DFT results

Compound	Case	Functional	Smallest bonded Ru–Ru distance [Å]	Longest Ru–Ru bond [Å]	Ruthenium–nitrogen bond distance to the adsorbate [Å]
Ru(0001)-p(2×2)-O (θ = 1/4, hcp sites)	surface Ru atom (bonded to 9 Ru, and to N of the adsorbate; 1.2 Å below the adsorbate-free surface's top heavy atom) beside intact adsorbed N2, surface coverage 0.99 nm⁻²	r2SCAN+rVV10	2.62	2.71	1.99